tetragonal HfO₂, oxygen-site phosphorus
functional: DD-RSH-CAM
remark: this charge state isn't settled
distance from the P atom to its nearest neighbour, O (charge +7): 1.64 Å
displacement of the P atom from the lattice site (charge +7): 1.64 Å
distance from the P atom to its nearest neighbour, Hf (charge -1): 2.40 Å
displacement of the P atom from the lattice site (charge -1): 0.34 Å

SiH₄ adsorption on the pristine WC(0001) slab with W termination, coverage 1.14 per nm², reacted: split into SiH3 (on W) and H (on W), 1 Si-H bond opened
functional: RPBE
remark: the same calculation in r2SCAN+rVV10 missed its lab check; other products may be lower
reactive adsorption energy from the gas (negative if exothermic): -2.70 eV

gaseous Al(OiPr)2, name: diisopropoxoaluminium
functional: binary-encounter-Bethe (BEB) theory on Hartree-Fock orbitals with an ωB97M-V threshold
remark: not checked against measurements
total electron-impact ionization cross section at 8 eV: 0.0512 Å²
total electron-impact ionization cross section at 10 eV: 0.409 Å²
total electron-impact ionization cross section at 12 eV: 0.782 Å²
total electron-impact ionization cross section at 15 eV: 2.33 Å²
total electron-impact ionization cross section at 20 eV: 6.78 Å²
total electron-impact ionization cross section at 30 eV: 13.7 Å²

the reaction MoO(OH)* + H* → MoO* + H2O* on Mo/Si-terminated tetragonal MoSi2(110)
functional: RPBE//rev-vdW-DF2
remark: the saddle is only one stage's, and another may be higher; DFT didn't follow the whole path
activation barrier from the separately adsorbed reactants: 1.67 eV

Ge1 Rh3 Y2 (R3̄m, no. 166), r2SCAN-relaxed structure
functional: r²SCAN
product ρλ of resistivity and mean free path (constant mean free path, along a): 20.1 ×10⁻¹⁶ Ω m²
product ρλ of resistivity and mean free path (constant mean free path, along c): 8.17 ×10⁻¹⁶ Ω m²
product ρλ of resistivity and mean free path (constant mean free path, from the conductivity's mean over directions): 13.5 ×10⁻¹⁶ Ω m²

cyclo[CCHCHCHCHCH] adsorbed on Mo/N-terminated β-Mo2N(001)
functional: r2SCAN+rVV10//rev-vdW-DF2
remark: the same calculation in rev-vdW-DF2 missed its lab check
formation energy (against CH4(g) and H2(g)): 5.47 eV

gaseous V(O)H2, name: dihydridooxovanadium
functional: ωB97M-V//ωB97X-D3(BJ)
remark: not checked against measurements; unsure, as CCSD(T) disagrees
vertical ionization energy: 9.52 eV

gas-phase reaction Ge(NEt2)4 → Ge(NEt2)3 + NEt2
functional: a collision-limit estimate on ωB97M-V//PBE0-D3(BJ)
remark: not checked against measurements
log10 of an upper bound on the high-pressure rate constant in s⁻¹ (200 °C): -12.3
log10 of an upper bound on the high-pressure rate constant in s⁻¹ (300 °C): -6.4
log10 of an upper bound on the high-pressure rate constant in s⁻¹ (400 °C): -2.3

gas-phase reaction e + RuO₂I₂ → RuOI₂ + O⁺ + 2e
functional: r2SCAN-D4//ωB97X-D3(BJ)
remark: not checked against measurements; a ground state's spin is unsure
thermochemical threshold energy at 0 K: 18.23 eV

the reaction cyclo[C(CC)CHCHC(CH2)CHCH]* + O* → cyclo[C(CC)CHCHC(CH)CHCH]* + OH* on Ru(0001)
functional: harmonic transition-state theory on RPBE//rev-vdW-DF2
log10 of the forward rate constant in s⁻¹ (200 °C, per site at unit coverages): -3.0
log10 of the forward rate constant in s⁻¹ (300 °C, per site at unit coverages): -0.2
log10 of the forward rate constant in s⁻¹ (400 °C, per site at unit coverages): 1.7
log10 of the backward rate constant in s⁻¹ (300 °C, per site at unit coverages): 5.8

Gd,Nb-codoped polar orthorhombic ZrO₂ (Pca2₁) with 12.5% Gd and 12.5% Nb on the cation sites, no applied stress, one SQS realization with cell contents Zr₂₄Gd₄Nb₄O₆₄
functional: HSE
remark: not checked against measurements; the polar phase is strongly distorted
lattice constant a: 5.357 Å
lattice constant b: 5.093 Å
lattice constant c: 5.134 Å

beta-Si3N4 (P63/m), Ge on Si's site next to a vacancy of Si, charge -1, spin 1/2, about C1 symmetry, nucleus: N with 3 Si at 1.73 to 1.75 Å, 2.84 Å from the atom with the most spin
functional: PBEsol on HSE06 geometries
isotropic ¹⁴N hyperfine coupling a: 2.35 MHz
axial ¹⁴N hyperfine coupling b (A∥ = a + 2b): 1.63 MHz
quadrupole coupling eQVzz/h of ¹⁴N: -1.71 MHz
net spin on the atom (in its Voronoi cell): 0.030 electrons

Mn-doped Pbcn HfO₂ (6.25 cat.% Mn) with compensating O vacancies on 3.12% of O sites, no applied stress, one SQS realization with cell contents Hf₃₀Mn₂O₆₂
functional: r2SCAN+rVV10
effective coordination number of Mn: 4.8
mean bond length of Mn: 2.103 Å
effective coordination number of Hf: 5.7
mean bond length of Hf: 2.075 Å
effective coordination number of O: 2.9
mean bond length of O: 2.078 Å

amorphous SiO₂ with 4.1 OH/nm², reaction PH3 → PH2* + H* (with the H going to the surface's O, opening one of the surface's Si-O bonds), A = 1.45 nm² per cell
functional: r2SCAN+rVV10
remark: one patch of a glass that a learned potential made; the slab has a lower form
Bader charge of the reacting Si atom at the transition state: 3.25 e
Bader charge of the reacting O atom at the transition state: -1.57 e
Bader charge of the reacting P atom at the transition state: 0.53 e
Bader charge of the reacting H atom at the transition state: 0.52 e

bare (100) surface of TiN, ordered monolayer of the carboxylic acid C7H6O2 (R-COOH → RCOO* + ½ H2, R = phenyl), 3.74 × 10¹⁴ molecules/cm², 1 per cell
functional: r2SCAN+rVV10 on rev-vdW-DF2 geometries
remark: this kind of calculation missed its lab check; such changes were mostly too negative
change in work function on coating: -0.08 eV

aqueous complex formation ([Ru(H₂O)₆]^2+ + C₅H₇O₂^- = [Ru(C₅H₇O₂)(H₂O)₄]^+ + 2 H₂O), ligand, in any protonation state: acetylacetonate
functional: ωB97M-V/SMD//B3LYP-D4 with 12 explicit outer waters
remark: this method missed its lab check; the method's mean absolute error on like measurements is 1.8 log units; a structure keeps a stray imaginary mode
log10 of the binding constant at 25 °C: 12.2
standard Gibbs energy of reaction at 25 °C: -69.7 kJ/mol

B2 MgRh
functional: r2SCAN with spin–orbit coupling + Boltzmann transport
remark: the same calculation in r2SCAN missed its lab check
electron mean free path at 295 K, as ρλ over the phonon-limited resistivity: 17.7 nm
current-weighted electron mean free path at 295 K: 18.2 nm

Ga1 In1 O4 Zn1 (R3m, no. 160), zinc-site lanthanum, ordered model, q = +1, n_def = 1×10²⁰ cm⁻³, without phonon-carrier scattering
functional: HSE06 (partly with r2SCAN force constants) + T-matrix and Boltzmann transport
remark: the same calculation in r2SCAN missed its lab check on dopants that give free carriers; the defect's scattering is probably a little low; the real, disordered material conducts heat much less well
lattice thermal conductivity at 300 K (perpendicular to c): 16.8 W/(m K)
lattice thermal conductivity at 300 K (along c): 12.0 W/(m K)

product-side complex on the gas-phase ligand-exchange pathway from HfF₄ + Al(CH₃)₃ to Hf(CH₃)F₃ + Al(CH₃)₂F, singlet spin state
functional: r2SCAN-D4//ωB97X-D3(BJ)
remark: not checked against measurements
enthalpy at 298 K relative to the separated reactants: -139.7 kJ/mol

Mo (Im-3m), free-standing 0.44 nm diameter [100] nanowire, 3 atoms per repeat, 300 K, current along the wire
functional: PBEsol + non-self-consistent spin-orbit coupling on rescaled r2SCAN geometries
remark: not checked against measurements; partly reconstructed from the ideal cut; run without spin, though it may be magnetic
ballistic conductance (Fermi level shifted by -0.2 eV): 1.02 G₀
ballistic conductance (Fermi level shifted by -0.1 eV): 1.47 G₀
ballistic conductance (Fermi level shifted by +0.1 eV): 1.30 G₀
ballistic conductance (Fermi level shifted by +0.2 eV): 1.77 G₀

the product complex of the gas-phase ligand exchange Sc(MeCp)3 + AlH3 → ScH(MeCp)2 + AlH2(MeCp), singlet
functional: PBE0-D3(BJ)//ωB97X-D3(BJ)
remark: not checked against measurements
enthalpy at 298 K relative to the separated reactants: -157.4 kJ/mol

aqueous-phase C₅H₁₁NO₂S, singlet, protonated at amine N; ligand, in any protonation state: L-methioninate
functional: ωB97M-V/SMD//B3LYP-D4 with no outer waters
intrinsic atomic orbital charge on the most negative donor atom: -0.76 e
intrinsic atomic orbital charge on the most positive H: 0.384 e

OH-covered Cu₂O(100) (5.6 bridging OH per nm²), a model for native Cu oxide, reaction Mo(MeCp)(CO)2(NO) → Mo(CO)2(NO)* + MeCp* (Mo(MeCp)(CO)2(NO) = dicarbonyl(methylcyclopentadienyl)(nitrosyl)molybdenum), supercell area 1.43 nm², p_gas = 10 Pa
functional: transition-state theory on optB88-vdW//r2SCAN+rVV10
remark: r2SCAN+rVV10 missed its lab check on sticking probabilities; the product can fall back, so it assumes a further step that takes 1 s; with estimated vibrations
log10 of the net rate per site in s⁻¹, ignoring competing reactions (150 °C): -22.2
log10 of the net rate per site in s⁻¹, ignoring competing reactions (250 °C): -20.8
log10 of the net rate per site in s⁻¹, ignoring competing reactions (350 °C): -19.8
log10 of the net rate per site in s⁻¹, ignoring competing reactions (450 °C): -19.1

Si₀.₅Ge₀.₅(100)-(2×1) surface, each dimer atom capped by one H, etch step (*Ge)2(*GeH)SiH + HCl(g) → (*Ge)2SiHCl + *GeH2 (HCl breaking the Si-Ge dimer bond), 1.22 nm² cell, Si site starting with one 1.49 Å bond to H and 2.38, 2.39 and 2.44 Å bonds to Ge
functional: transition-state theory on RPBE//r2SCAN+rVV10
remark: r2SCAN+rVV10 missed its lab check on barriers; one random arrangement of the alloy
log10 of the rate of crossing the barrier in s⁻¹ (from the gas at 1 Torr, per free site, 25 °C): -22.9
log10 of the rate of crossing the barrier in s⁻¹ (from the gas at 1 Torr, per free site, 250 °C): -11.7
log10 of the rate of crossing the barrier in s⁻¹ (from the gas at 1 Torr, per free site, 600 °C): -5.6

single Mo atom on freestanding InSe monolayer with one Se vacancy in the top Se layer
functional: HSE06+rVV10 on r2SCAN+rVV10 geometries
remark: not checked against measurements; a trap on the path costs more to leave; from below, a trap on the path costs more to leave; the highest hop lies on one face, not in the crossing; leaving the opening costs more
barrier to pass through the sheet from where it lands (from above): 1.16 eV
barrier to pass through the sheet from where it lands (from below): 0.14 eV

amorphous In-Zn oxide (In:Zn = 1:5), Zn atom (neighbours O at 1.97, 2.02, 2.03 and 2.10 Å; H at 1.67 Å; nearest metal Zn at 2.73 Å; 1.67 Å from the defect) at interstitial H (charge 0; as H on metal; nearest metals Zn at 1.7 Å, Zn at 1.7 Å, Zn at 2.5 Å, Zn at 2.9 Å and Zn at 3.0 Å)
functional: HSE06 on r2SCAN geometries
remark: a learned potential made the glass; the structure isn't a minimum in HSE06; the isotropic part lacks core polarization; this form is never the stable one in HSE06
isotropic ⁶⁷Zn hyperfine coupling: -45.1 MHz
principal ⁶⁷Zn hyperfine value (smallest in size): -27.7 MHz
principal ⁶⁷Zn hyperfine value (middle in size): -43.9 MHz
principal ⁶⁷Zn hyperfine value (largest in size): -63.7 MHz

amorphous InGaO_x (In/Ga = 2/1), O atom (bonded to 1 In and 2 Ga; 3.05 Å from the defect) at an O vacancy holding one H (charge -1; as H on metal; the missing O was bonded to 2 In and 1 Ga; nearest metals In at 1.8 Å, In at 2.2 Å, Ga at 2.9 Å, Ga at 3.2 Å and Ga at 3.2 Å)
functional: LAK on r2SCAN geometries
remark: such values missed their lab check; a learned potential made the glass; it may ionize in a larger cell; metals trap two of the electrons, and in HSE06 such forms are almost never as stable as charge +1
quadrupole coupling C_Q of ¹⁷O: 5.34 MHz

gas-phase reaction FeCp(SiH3)(CO)2 → FeCp(CO)2 + SiH3
functional: ωB97M-V//PBE0-D3(BJ)
remark: not checked against measurements; unsure, as CCSD(T) disagrees
bond dissociation enthalpy at 298 K: 246.8 kJ/mol
Gibbs energy of reaction at 298 K and 1 bar: 193 kJ/mol
Gibbs energy of reaction at 500 K and 1 bar: 156 kJ/mol
Gibbs energy of reaction at 700 K and 1 bar: 119 kJ/mol

wurtzite GaN (P63mc), Sb on Ga's site, charge +1, spin 1/2, about C3v symmetry, nucleus: Ga with 4 N at 1.93 to 1.97 Å, 5.16 Å from the atom with the most spin, mean of 3 alike
functional: PBEsol on HSE06 geometries
quadrupole coupling eQVzz/h of ⁶⁹Ga: 15.6 MHz
net spin on the atom (in its Voronoi cell): 0.006 electrons

Ge7 Ir3 (Im3̄m, no. 229), r2SCAN-relaxed structure
functional: HSE06 + Boltzmann transport with a constant relaxation time
remark: the same calculation in r2SCAN missed its lab check on Hall coefficients for a constant mean free path; its Fermi surface is small, so slight doping could change this greatly
ordinary weak-field Hall coefficient at 295 K (negative if electron-like): 499 ×10⁻¹⁰ m³/C

B-doped tetragonal (P42/nmc) HfO₂ with B on 6.25% of cation sites and compensating vacancies on 1.56% of O sites, no applied stress, one SQS realization with cell contents Hf₃₀B₂O₆₃
functional: HSE06 on r2SCAN+rVV10 geometries
remark: not checked against measurements; the tetragonal cell is distorted, and is tetragonal only on average
highest filled level relative to the polar Pca21 phase's (aligned at the anions): -0.13 eV
lowest empty level relative to the polar Pca21 phase's (aligned at the anions): 0.15 eV

polar orthorhombic (Pca21) Hf₀.₅Zr₀.₅O₂ with Pb on 3.12% of the cation sites and compensating vacancies on 1.56% of the O sites, mechanically free, single SQS configuration Zr₁₆Hf₁₅PbO₆₃, uniform polarization flip, spacer layers turn polar and polar layers turn into spacers
functional: r2SCAN+rVV10
mean travel of the anions relative to the cations: 0.548 Å
effective charge of an anion over its travel: -1.96 e